First-principles data

Q: What does r2SCAN give for orthorhombic ScSn3 [Cmcm]?
A: The volume per atom is 24.7 Å³ per atom.

Q: What does r2SCANh give for monoclinic GeSc2Te4 [C2/m]?
A: The calculated energy band gap is 1.51 eV.

Q: What does the study of doping limits (r2SCAN, against HSE06's band edges) give for CaTa4O11 [P6322]?
A: The depth of the n-type pinning level below the bottom of the conduction band is 0.28 eV and the E_F − E_V at the p-type doping limit is 1.80 eV.

Q: What does DD-r2SCANH with spin-orbit coupling give for monoclinic Ag2CdS3SeSn [Pc]?
A: The E_g^dir − E_g (DD-r2SCANH) is 0.00 eV.

Task: estimate the r2SCAN result for naquite (FeSi).
Answer: crystallographic density D_x 6.35 g/cm^3, ΔE vs. competing phases -18 meV per atom, atomisation energy per atom 4.94 eV per atom and density of states at the Fermi energy 0.33 per eV per atom
Measurements on it find a density of 6.21 g/cm³ (cubic).

Task: estimate the r2SCAN+D4 result for trigonal Cl2Er2P [P-3m1].
Answer: bulk modulus K 33 GPa

Q: What does r2SCAN give for tetragonal Ge5La8Se [I-4] (remark: 41% if the elements aren't told apart)?
A: The Wulff area ratio A_{hkl}/A_total for the dominant form is 19 %.

Q: What does r2SCAN give for a monoclinic C2N2S2Sr(001) slab [C2/c]?
A: The surface energy γ is 0.22 J/m².

Q: What does r2SCAN, against HSE06's band edges give for a missing calcium atom (v_Ca) in cubic CaO4Y2 [Fd-3m]?
A: The energy separation between the deepest defect level and the nearest band edge is 1.76 eV.

Task: estimate the r2SCAN+rVV10 result for an orthorhombic Cs5I2P2(010) slab [Cmce].
Answer: surface energy γ 0.25 J/m²

Task: estimate the r2SCAN result for orthorhombic B4Mo3Ti3 [Amm2].
Answer: modulus of elasticity in shear 183 GPa and Young's modulus 442 GPa

Q: What does r2SCAN+rVV10 give for Co2AuTe4 [Fd-3m]?
A: The formation enthalpy is -0.15 eV per atom.